Simulation summary

Cd2SnPbPAs3 (No. 1) by r²SCAN → D_calc 5.886 g/cm³, mean nearest-neighbour distance 2.592 Å, length of lattice vector a 6.112 Å, cell parameter along the b axis 6.146 Å, c-axis length 7.432 Å, Sn–neighbour distance averaged over the 4 closest atoms 2.602 Å